DFT results

compound  case  theory  remark  E$_t$ − E$_v$ (+2/+1), In$_{0.5}$Ga$_{0.5}$As [eV]  E$_t$ − E$_v$ (+1/0), In$_{0.5}$Ga$_{0.5}$As [eV]
Ga on As's site near the interface of Al2O3 on cation-terminated In0.5Ga0.5As(001)  8.0 Å into the In0.5Ga0.5As from interface 1, the upper cation-terminated (001) face of In0.5Ga0.5As against Al2O3, at a site bonded to 2 Ga + 2 In  TASK  one site in one model; one charge is only metastable; the same calculation in HSE06 missed its lab check  -0.56  -0.29
As_Ga near the interface of pseudomorphic In$_{0.5}$Ga$_{0.5}$As on InP(001)  depth 5.2 Å in In$_{0.5}$Ga$_{0.5}$As from interface 1, 4 As nearest neighbours  HISS  one site in one model; the same calculation in HSE06 missed its lab check  0.34  0.66